Calculated properties

Within r2SCAN, NbVSnC [P-3m1] is found to have a number of electrons in occupied 5p states per Sn atom of 2.7, a mean energy of the filled tin 5p states measured from the Fermi level of -3.78 eV, a number of electrons in occupied 2p states per C atom of 3.3 and a mean energy of the filled carbon 2p states measured from the Fermi level of -4.62 eV.
Hg-1223 (Hg-1223) was studied in r²SCAN+U, where its number of electrons in occupied 5p states per Ba atom equals 5.9, its barium 5p band centre (filled states only, valence band top at zero) equals -11.80 eV, its number of electrons in occupied 3d states per Cu atom equals 9.2, its copper 3d band centre (filled states only, valence band top at zero) equals -4.09 eV, its number of electrons in occupied 5d states per Hg atom equals 9.6 and its mercury 5d band centre (filled states only, valence band top at zero) equals -7.93 eV.
Within r2SCAN, SnPd8V2 [C2/m] is found to have a number of electrons in occupied 3d states per V atom of 3.7, a mean energy of the filled vanadium 3d states measured from the Fermi level of -1.82 eV, a number of electrons in occupied 4d states per Pd atom of 9.3, a mean energy of the filled palladium 4d states measured from the Fermi level of -3.09 eV, a number of electrons in occupied 5s states per Sn atom of 1.4 and a mean energy of the filled tin 5s states measured from the Fermi level of -8.06 eV.
Within r²SCAN+U, AgNiAuF6 [P-31c] is found to have a number of electrons in occupied 2p states per F atom of 5.6 and a fluorine 2p band centre (filled states only, valence band top at zero) of -4.22 eV.
Within r2SCAN, Al3Cu2PtZr3 [P-62m] is found to have a number of electrons in occupied 3p states per Al atom of 2.5 and a mean energy of the filled aluminum 3p states measured from the Fermi level of -2.98 eV.
Zn3AgBa2 [Cm] was studied in r2SCAN, where its number of electrons in occupied 5p states per Ba atom equals 6.0, its mean energy of the filled barium 5p states measured from the Fermi level equals -14.01 eV, its number of electrons in occupied 4d states per Ag atom equals 9.9, its mean energy of the filled silver 4d states measured from the Fermi level equals -4.92 eV, its number of electrons in occupied 3d states per Zn atom equals 10 and its mean energy of the filled zinc 3d states measured from the Fermi level equals -7.28 eV.
Within r2SCAN, V2ScK2RbO8 [P-3m1] is found to have a number of electrons in occupied 4p states per Rb atom of 6.0, a rubidium 4p band centre (filled states only, valence band top at zero) of -8.46 eV, a number of electrons in occupied 3p states per K atom of 6.0, a potassium 3p band centre (filled states only, valence band top at zero) of -11.34 eV, a number of electrons in occupied 3d states per Sc atom of 1.2 and a scandium 3d band centre (filled states only, valence band top at zero) of -2.66 eV.
Within r2SCAN, CaPd2As2 [I4/mmm] is found to have a number of electrons in occupied 4d states per Pd atom of 9.3, a mean energy of the filled palladium 4d states measured from the Fermi level of -3.38 eV, a number of electrons in occupied 4s states per As atom of 1.7, a mean energy of the filled arsenic 4s states measured from the Fermi level of -11.80 eV, a number of electrons in occupied 4p states per As atom of 3.8 and a mean energy of the filled arsenic 4p states measured from the Fermi level of -4.15 eV.
MnRaSbF [P4/nmm] was studied in r²SCAN+rVV10, where its number of electrons in occupied 3d states per Mn atom equals 5.5, its manganese 3d band centre (filled states only, valence band top at zero) equals -3.11 eV, its number of electrons in occupied 5s states per Sb atom equals 1.8, its antimony 5s band centre (filled states only, valence band top at zero) equals -8.95 eV, its number of electrons in occupied 5p states per Sb atom equals 4.6 and its antimony 5p band centre (filled states only, valence band top at zero) equals -1.99 eV.
Within r2SCAN, Ga3PtCa4 [Pmm2] is found to have a number of electrons in occupied 5d states per Pt atom of 9.3, a mean energy of the filled platinum 5d states measured from the Fermi level of -3.32 eV, a number of electrons in occupied 4s states per Ga atom of 1.4, a mean energy of the filled gallium 4s states measured from the Fermi level of -6.10 eV, a number of electrons in occupied 4p states per Ga atom of 2.9 and a mean energy of the filled gallium 4p states measured from the Fermi level of -1.82 eV.
Au3Ni2La [P6/mmm] was studied in r2SCAN, where its number of electrons in occupied 5d states per Au atom equals 9.6 and its mean energy of the filled gold 5d states measured from the Fermi level equals -5.14 eV.
BiMgBaSb [I4/mmm] was studied in r²SCAN+rVV10, where its number of electrons in occupied 5s states per Sb atom equals 1.8, its mean energy of the filled antimony 5s states measured from the Fermi level equals -8.52 eV, its number of electrons in occupied 5p states per Sb atom equals 3.8 and its mean energy of the filled antimony 5p states measured from the Fermi level equals -1.76 eV.
ZnIrGe2 [Cmcm] was studied in r2SCAN, where its number of electrons in occupied 5d states per Ir atom equals 8.2, its mean energy of the filled iridium 5d states measured from the Fermi level equals -3.51 eV, its number of electrons in occupied 3d states per Zn atom equals 10, its mean energy of the filled zinc 3d states measured from the Fermi level equals -7.51 eV, its number of electrons in occupied 4s states per Ge atom equals 1.5 and its mean energy of the filled germanium 4s states measured from the Fermi level equals -9.14 eV.
Within r2SCAN, InScLu [P6_3/mmc] is found to have a number of electrons in occupied 5s states per In atom of 1.2, a mean energy of the filled indium 5s states measured from the Fermi level of -5.96 eV, a number of electrons in occupied 5p states per In atom of 2.7 and a mean energy of the filled indium 5p states measured from the Fermi level of -1.98 eV.
Within r²SCAN+rVV10, Ag2LiIBr6 [P1] is found to have a number of electrons in occupied 4d states per Ag atom of 9.9, a silver 4d band centre (filled states only, valence band top at zero) of -2.54 eV, a number of electrons in occupied 5p states per I atom of 4.3, an iodine 5p band centre (filled states only, valence band top at zero) of -4.14 eV, a number of electrons in occupied 4p states per Br atom of 5.4 and a bromine 4p band centre (filled states only, valence band top at zero) of -2.44 eV.
Within r2SCAN, HfZrS [C2/m] is found to have a number of electrons in occupied 5d states per Hf atom of 3.0, a mean energy of the filled hafnium 5d states measured from the Fermi level of -2.48 eV, a number of electrons in occupied 4d states per Zr atom of 3.1, a mean energy of the filled zirconium 4d states measured from the Fermi level of -2.32 eV, a number of electrons in occupied 3p states per S atom of 4.5 and a mean energy of the filled sulfur 3p states measured from the Fermi level of -6.09 eV.
Ac3CeNa4S8 [R-3m] was studied in r²SCAN+rVV10, where its number of electrons in occupied 5d states per Ce atom equals 1.7, its number of electrons in occupied 4f states per Ce atom equals 1.2, its cerium 4f band centre (filled states only, valence band top at zero) equals -0.26 eV, its number of electrons in occupied 6d states per Ac atom equals 1.8, its number of electrons in occupied 5f states per Ac atom equals 0.4 and its actinium 5f band centre (filled states only, valence band top at zero) equals -2.76 eV.
Na2H6TeO10S [Cc] was studied in r2SCAN, where its number of electrons in occupied 3p states per S atom equals 1.2, its sulfur 3p band centre (filled states only, valence band top at zero) equals -5.72 eV, its number of electrons in occupied 2p states per O atom equals 5.0 and its oxygen 2p band centre (filled states only, valence band top at zero) equals -3.00 eV.
Eu2MgB2O6 [C2/m] was studied in r2SCAN, where its number of electrons in occupied 2p states per O atom equals 5.0 and its oxygen 2p band centre (filled states only, valence band top at zero) equals -6.85 eV.
Within r2SCAN, Cs3TcF7 [P4/mbm] is found to have a number of electrons in occupied 5p states per Cs atom of 5.9, a cesium 5p band centre (filled states only, valence band top at zero) of -6.41 eV, a number of electrons in occupied 4d states per Tc atom of 4.5, a technetium 4d band centre (filled states only, valence band top at zero) of -3.18 eV, a number of electrons in occupied 2p states per F atom of 5.7 and a fluorine 2p band centre (filled states only, valence band top at zero) of -3.56 eV.
V2Ti3P3 [P6_3/mcm] was studied in r2SCAN, where its number of electrons in occupied 3d states per Ti atom equals 3.1, its mean energy of the filled titanium 3d states measured from the Fermi level equals -2.29 eV, its number of electrons in occupied 3d states per V atom equals 4.1, its mean energy of the filled vanadium 3d states measured from the Fermi level equals -2.36 eV, its number of electrons in occupied 3p states per P atom equals 3.8 and its mean energy of the filled phosphorus 3p states measured from the Fermi level equals -4.94 eV.
OsMgSrO6 [P312] was studied in r2SCAN, where its number of electrons in occupied 5d states per Os atom equals 4.6, its osmium 5d band centre (filled states only, valence band top at zero) equals -5.42 eV, its number of electrons in occupied 2p states per O atom equals 4.9 and its oxygen 2p band centre (filled states only, valence band top at zero) equals -1.90 eV.
Na2BaAg2Sb2 [R-3m] was studied in r²SCAN+rVV10, where its number of electrons in occupied 5p states per Ba atom equals 6.0, its barium 5p band centre (filled states only, valence band top at zero) equals -14.07 eV, its number of electrons in occupied 4d states per Ag atom equals 9.9, its silver 4d band centre (filled states only, valence band top at zero) equals -5.01 eV, its number of electrons in occupied 5s states per Sb atom equals 1.7 and its antimony 5s band centre (filled states only, valence band top at zero) equals -9.47 eV.
CdSrCs2Sb2 [Pmc2_1] was studied in r²SCAN+rVV10, where its number of electrons in occupied 5p states per Sb atom equals 4.8 and its antimony 5p band centre (filled states only, valence band top at zero) equals -1.26 eV.
BaNa6Br8 [Fm-3m] was studied in r²SCAN+rVV10, where its number of electrons in occupied 5p states per Ba atom equals 6.0, its barium 5p band centre (filled states only, valence band top at zero) equals -10.57 eV, its number of electrons in occupied 4p states per Br atom equals 5.7 and its bromine 4p band centre (filled states only, valence band top at zero) equals -0.87 eV.
Within r²SCAN+rVV10, Bi5InCa2 [Cmmm] is found to have a number of electrons in occupied 5s states per In atom of 1.5, a mean energy of the filled indium 5s states measured from the Fermi level of -4.96 eV, a number of electrons in occupied 5p states per In atom of 1.9, a number of electrons in occupied 6s states per Bi atom of 1.9, a mean energy of the filled bismuth 6s states measured from the Fermi level of -10.96 eV and a number of electrons in occupied 6p states per Bi atom of 3.5.
Al4ZnBa3 [Pmmn] was studied in r2SCAN, where its number of electrons in occupied 5p states per Ba atom equals 6.0, its mean energy of the filled barium 5p states measured from the Fermi level equals -14.14 eV, its number of electrons in occupied 3d states per Zn atom equals 10, its mean energy of the filled zinc 3d states measured from the Fermi level equals -7.41 eV, its number of electrons in occupied 3p states per Al atom equals 2.8 and its mean energy of the filled aluminum 3p states measured from the Fermi level equals -1.92 eV.
C10H6Cl6CoN2 [P-4b2] was studied in r²SCAN+rVV10, where its number of electrons in occupied 1s states per H atom equals 0.7, its hydrogen 1s band centre (filled states only, valence band top at zero) equals -6.83 eV, its number of electrons in occupied 3p states per Cl atom equals 5.2 and its chlorine 3p band centre (filled states only, valence band top at zero) equals -3.31 eV.
Within r2SCAN, Cr2TbSi2 [I4/mmm] is found to have a number of electrons in occupied 5d states per Tb atom of 2.3, a mean energy of the filled terbium 5d states measured from the Fermi level of -2.43 eV, a number of electrons in occupied 3d states per Cr atom of 5.0, a mean energy of the filled chromium 3d states measured from the Fermi level of -1.97 eV, a number of electrons in occupied 3p states per Si atom of 3.1 and a mean energy of the filled silicon 3p states measured from the Fermi level of -3.00 eV.
Within r2SCAN, Co12Ta2P7 [P-6] is found to have a number of electrons in occupied 5d states per Ta atom of 4.2, a mean energy of the filled tantalum 5d states measured from the Fermi level of -3.39 eV, a number of electrons in occupied 3d states per Co atom of 7.9, a mean energy of the filled cobalt 3d states measured from the Fermi level of -2.44 eV, a number of electrons in occupied 3p states per P atom of 3.7 and a mean energy of the filled phosphorus 3p states measured from the Fermi level of -5.96 eV.
C20H40CuN6O8 [P-1] was studied in r²SCAN+rVV10, where its number of electrons in occupied 2p states per N atom equals 3.8, its nitrogen 2p band centre (filled states only, valence band top at zero) equals -5.66 eV, its number of electrons in occupied 1s states per H atom equals 0.6, its hydrogen 1s band centre (filled states only, valence band top at zero) equals -6.62 eV, its number of electrons in occupied 3d states per Cu atom equals 9.3 and its copper 3d band centre (filled states only, valence band top at zero) equals -2.10 eV.
Within r2SCAN, Ca2Cu4SnSb3 [P-4m2] is found to have a number of electrons in occupied 3d states per Cu atom of 9.8, a mean energy of the filled copper 3d states measured from the Fermi level of -3.25 eV, a number of electrons in occupied 5s states per Sn atom of 1.7, a mean energy of the filled tin 5s states measured from the Fermi level of -7.19 eV, a number of electrons in occupied 5p states per Sn atom of 3.1 and a mean energy of the filled tin 5p states measured from the Fermi level of -3.39 eV.